First-principles data

1. Si on C's site near the interface of nitrided SiO2 on the polar faces of 4H-SiC, 0.4 Å into the 4H-SiC from interface 2, the C face, (000-1), of 4H-SiC against nitrided SiO2, at a site bonded to 1 O + 3 Si: hybrid DFT (HSE06) (remark: one site in one model; a charge may be bound only by the small cell) net spin polarization N↑ − N↓ in charge state -2 0.00 μ_B, d_min of the Si atom (bond to O, q = -2) 1.631 Å, IAO charge of the Si atom, charge state -2 0.39 e